DFT results

We ran DFT-PBEsol on a substitutional arsenic dopant (AsAu) in bcc Au (sublattice concentration 1/32) and found that its N(E) within ~0.4 eV of E<sub>F</sub> is 0.305 states/eV per atom.

When Mg2Pt5P2 in P4/mmm is calculated with hybrid DFT (HSE06), the N(E) within ~0.4 eV of E<sub>F</sub> is 0.172 states/eV per atom.

When a neutral As vacancy in Mo2AsS2 in P-1 (30-atom cell) is calculated with DFT-PBEsol, the N(E) within ~0.4 eV of E<sub>F</sub> is 0.364 states/eV per atom.

When Y2NiGe2 in C2/m is calculated with hybrid DFT (HSE06), the N(E) within ~0.4 eV of E<sub>F</sub> is 0.494 states/eV per atom.

We ran BEEF-vdW on CaNi<sub>2</sub>Ga in C2/m, #12 and found that its N(E) within ~0.4 eV of E<sub>F</sub> is 0.522 states/eV per atom.

We ran DFT-PBEsol on germanium-site tin (SnGe) in Rh<sub>3</sub>Ge<sub>2</sub> in P-3m1, #164 (sublattice concentration 1/12) (remark: doubtful) and found that its N(E) within ~0.4 eV of E<sub>F</sub> is 0.318 states/eV per atom.

When indium-site yttrium (YIn) (6-fold site) in Ni<sub>2</sub>In<sub>3</sub> in P-3m1, #164 (dopant: Y, 5.56%) is calculated with DFT (r2SCAN), the N(E) within ~0.4 eV of E<sub>F</sub> is 0.339 states/eV per atom.

We ran DFT (r2SCAN) on neutral calcium on the silver site (CaAg) in Ca<sub>4</sub>Pt<sub>3</sub>Ag in R-3m, #166 (32-atom supercell) and found that its N(E) within ~0.4 eV of E<sub>F</sub> is 0.350 states/eV per atom.

When Pt3Si in Pnma is calculated with hybrid DFT (HSE06), the N(E) within ~0.4 eV of E<sub>F</sub> is 0.213 states/eV per atom.

We ran DFT-PBEsol on a neutral In-on-Sn antisite in Ag3In4Sn in P3m1 (32-atom cell) (remark: doubtful) and found that its N(E) within ~0.4 eV of E<sub>F</sub> is 0.355 states/eV per atom.

When hafnium-site tantalum (TaHf) in HfIrAl<sub>5</sub> in P4/mmm, #123 (sublattice concentration 1/4) is calculated with DFT (LDA), the N(E) within ~0.4 eV of E<sub>F</sub> is 0.382 states/eV per atom.

We ran SG4 on Ti<sub>9</sub>NbZn<sub>2</sub> in P4/mmm, #123 and found that its N(E) within ~0.4 eV of E<sub>F</sub> is 1.347 states/eV per atom.

When a S_Se center (site 4 of 8) in WTiMo₂Se₈ (tungsten titanium molybdenum selenide) in Cm, no. 8 (on 1 of 16 sublattice sites) is calculated with HSE06+D3(BJ), the N(E) within ~0.4 eV of E<sub>F</sub> is 0.194 states/eV per atom.

We ran DFT (LDA) on YScTi<sub>2</sub>V<sub>2</sub>Ir<sub>4</sub> in C222, #21 and found that its N(E) within ~0.4 eV of E<sub>F</sub> is 0.765 states/eV per atom and its energy relative to the composition-weighted average of YTiVIr<sub>2</sub> and ScTiVIr<sub>2</sub> in their I-4m2 forms is 2.893 meV per atom.

We ran vdW-DF-cx on tungsten-site vanadium (next to 8 W) in Ta<sub>4</sub>W<sub>5</sub> in I4/mmm, #139 (sublattice concentration 1/15) and found that its N(E) within ~0.4 eV of E<sub>F</sub> is 0.743 states/eV per atom.

We ran optB88-vdW on gold-site silver (AgAu) in CaAu<sub>2</sub>Zn<sub>2</sub>Ga<sub>2</sub> in R-3m, #166 (dopant: Ag, 25%) and found that its N(E) within ~0.4 eV of E<sub>F</sub> is 0.374 states/eV per atom.

When tin-site titanium (TiSn) (site 1 of 2) in Sn<sub>6</sub>AsTe<sub>3</sub>S<sub>2</sub> in C2/m, #12 (sublattice concentration 1/18) is calculated with DFT-PBEsol (remark: doubtful), the N(E) within ~0.4 eV of E<sub>F</sub> is 0.212 states/eV per atom.

When Mn<sub>2</sub>ReCdGe<sub>2</sub> in Cccm, #66 is calculated with hybrid DFT (HSE06), the N(E) within ~0.4 eV of E<sub>F</sub> is 0.357 states/eV per atom, the spin polarization near the Fermi level is -59.78 %, the largest single-site spin moment (m<sub>max</sub>) is 4.177 Bohr magnetons and the energy relative to the composition-weighted average of Mn<sub>3</sub>CdGe<sub>2</sub> and Re<sub>3</sub>CdGe<sub>2</sub> in their P6/mmm forms is -63.46 meV per atom.

When neutral gallium on the scandium site (GaSc) in YScGa in P4/nmm, #129 (24-atom supercell) is calculated with DFT (r2SCAN), the N(E) within ~0.4 eV of E<sub>F</sub> is 1.037 states/eV per atom.

When platinum-site silver (AgPt) in CrPtPd<sub>6</sub> in P4/mmm, #123 (sublattice concentration 1/4) is calculated with DFT-PBEsol, the N(E) within ~0.4 eV of E<sub>F</sub> is 1.327 states/eV per atom, the spin polarization near the Fermi level is 30.64 % and the largest single-site spin moment (m<sub>max</sub>) is 2.664 Bohr magnetons.

When TiPd<sub>4</sub>Al<sub>3</sub> in R-3m, #166 is calculated with r2SCAN+SOC, the N(E) within ~0.4 eV of E<sub>F</sub> is 0.487 states/eV per atom.

When CaRu2As2 in I4/mmm is calculated with DFT-PBEsol, the N(E) within ~0.4 eV of E<sub>F</sub> is 0.350 states/eV per atom.

We ran hybrid DFT (HSE06) on Bi substituting for Sn (6-fold site) in Sn4SbP2 in R-3m (1 in 16) and found that its N(E) within ~0.4 eV of E<sub>F</sub> is 0.270 states/eV per atom.

We ran hybrid DFT (HSE06) on a neutral Pt vacancy (next to 4 Ag and 8 Pt) in HfPt6Ag in P4/mmm (32-atom cell) and found that its N(E) within ~0.4 eV of E<sub>F</sub> is 0.623 states/eV per atom.